crystal & space group & theory & bulk modulus [GPa] \\
\hline
Bi4B6O15 & No. 15 & r²SCAN & 135 \\
PtRhTe3 & P63mc & r2SCAN+rVV10 & 74 \\
CsC8Te & No. 2 & r2SCAN+rVV10 & 69 \\
Ag2CdSiSe2S2 & No. 5 & r²SCAN & 56 \\
HgZn4BeTe6 & P-421m & r2SCAN+rVV10 & 52 \\
CoNi3Pt2 & No. 10 & r²SCAN & 215 \\
PbNi6O7 & No. 129 & r2SCAN+U & 76 \\
Cu3Ni16O19 & No. 146 & r2SCAN+U & 207 \\
KY2CuS4 & No. 63 & r2SCAN+rVV10 & 61 \\
Nb5AlSb2 & No. 140 & r²SCAN & 171 \\
NiCo3Ge6Te6 & No. 148 & r²SCAN & 87 \\
Bi4AuTe3 & No. 166 & r2SCAN+rVV10 & 42 \\